Crystal & Symmetry & System & Theory & Remark & Calculated E$_g$ (direct) [eV] \\
\hline
Bi2Sb2STe5 & P2/m & +0.5% biaxial strain in the (001) plane & LDA & doubtful: the gap is so narrow that the bands may be crossed or inverted & 0.021 \\